[r2SCAN meta-GGA] potassium tetratitanate [C2/m, monoclinic], at 12 GPa (remark: doubtful): mean electron effective mass = 2.45 m_e
[DFT (PBEsol)] GaAl₆ScAs₈ [P3m1, trigonal] (remark: doubtful): mean electron effective mass = 1.36 m_e
[r2SCAN meta-GGA] C₁₈H₁₄N₂O₂Te₂ [P2₁/c, monoclinic]: mean electron effective mass = 3.88 m_e
[TASK] chalcopyrite magnesium germanium arsenide: mean electron effective mass = 0.18 m_e
[rVV10] C9H3Br2NO2S [C2/c]: mean electron effective mass = 6.12 m_e
[DFT (PBEsol)] gamma-silicon nitride [Fd3̄m, cubic], -1.6% uniaxial strain along [110] (remark: doubtful: the differences between the cells may be largely numerical noise or rounding): mean electron effective mass = 0.38 m_e; vs expt.: Si3N4 (amorphous): electron mass 0.5 m_e (film, approximate value)
[r2SCAN meta-GGA] SnHgNa₂SSe₃ [Cm, monoclinic]: mean electron effective mass = 0.17 m_e
[WC] calcium carbide [I4/mmm, tetragonal], -3.6% biaxial strain in the (110) plane (remark: doubtful): mean electron effective mass = 0.39 m_e
[DFT-LDA] C₁₀H₆I₂N₂O₄ [P1̄, triclinic] (remark: doubtful): mean electron effective mass = 5.74 m_e
[optPBE-vdW] MgPb₂STeSe [Cm, monoclinic] (remark: doubtful): mean electron effective mass = 0.25 m_e
[HSE06 hybrid DFT] iron antimonate [I4₁md, tetragonal]: mean electron effective mass = 0.41 m_e
[HSE06 hybrid DFT] NaLiGeTeO6 [R3], +2% biaxial strain in the (0001) plane, other dimensions held: mean electron effective mass = 0.46 m_e
[r2SCAN meta-GGA] SnMg₂Te₄ [I4̄2m, tetragonal]: mean electron effective mass = 0.53 m_e
[DFT (PBEsol)] cubic ScPb2TaO6 [Fm-3m], at 3 GPa: mean electron effective mass = 0.26 m_e
[HSE06 hybrid DFT] CrLiKO₄ [I4̄, tetragonal]: mean electron effective mass = 3.96 m_e
[HSE06 hybrid DFT] Zn₄SeTe₂S [Cm, monoclinic]: mean electron effective mass = 0.16 m_e
[HSE06+D3] CdI2-type hafnium diselenide, +1.5% uniaxial strain along [1-100] (remark: doubtful): mean electron effective mass = 0.46 m_e
[HSE06+D3(BJ)] As4Se2S3 [C2/c], -3.6% uniaxial strain along [100]: mean electron effective mass = 0.53 m_e
[DFT (PBEsol)] LiNbO3-type zinc metagermanate, at 4.5 GPa: mean electron effective mass = 0.23 m_e
[HSE06+D3(BJ)] C₆H₈F₄Hg₂N₂ [P1̄, triclinic]: mean electron effective mass = 1.15 m_e
[r2SCAN meta-GGA] ZnCdTe₂ [P4̄m2, tetragonal], +3% uniaxial strain along [110], other dimensions held: mean electron effective mass = 0.10 m_e
[rVV10] C₂₄H₁₆ [P2₁, monoclinic], at 8 GPa (remark: doubtful: the gap is so narrow that the bands may be inverted): mean electron effective mass = 0.87 m_e
[r2SCAN meta-GGA] wolframite-type indium vanadate, +0.8% biaxial strain in the (001) plane: mean electron effective mass = 2.48 m_e
[DFT-LDA] BrF5 [Cmc21]: mean electron effective mass = 2.73 m_e